DFT results

triclinic K$_2$CdSnTeSeS$_2$ [P1]; r2SCANh; calculated band gap: 2.93 eV
spinel ZnGa$_2$O$_4$ [Fd$\bar{3}$m], element: Ga; GIPAW in r2SCAN-L, on the structure from r2SCAN; mean shift of ⁷¹Ga: 96 ppm; largest span of ⁷¹Ga's shielding: 66 ppm
Li5AgIn4Al2Te12 [I-4]; r²SCAN; formation energy: -0.74 eV/atom
monoclinic LaRh$_3$O$_6$ [C2/m], temperature: 300; Boltzmann equation in PET-MAD, on a structure that the potential relaxed and DFT didn't; share of the lattice thermal conductivity that is tunnelling between modes at 300 K by the Boltzmann equation in a learned potential: 1.72 %; share of the heat-carrying phonons' scattering that is by four-phonon collisions at 300 K by the Boltzmann equation in a learned potential: 4.5 %; free path beyond which half of the heat is carried at 300 K by the Boltzmann equation in a learned potential: 27.4 nm; lattice thermal conductivity along a at 300 K by the Boltzmann equation in a learned potential: 29.86 W/(m K); lattice thermal conductivity along b at 300 K by the Boltzmann equation in a learned potential: 22.07 W/(m K); lattice thermal conductivity along c at 300 K by the Boltzmann equation in a learned potential: 8.25 W/(m K)
rhombohedral AuScO$_2$ [R$\bar{3}$m]; r2SCAN+rVV10 (remark: with spin-orbit coupling); energy above competing phases: 43 meV/atom
orthorhombic Ta$_2$VRe$_2$ [Cmcm], (110) surface; r²SCAN; work function: 4.29 eV
MoPt3Sb12 [R-3]; r2SCAN+rVV10; net magnetic moment: 0.00 μB/atom
trigonal ScTi$_2$N$_3$ [P$\bar{3}$m1]; r²SCAN; net magnetic moment: 0.00 μB/atom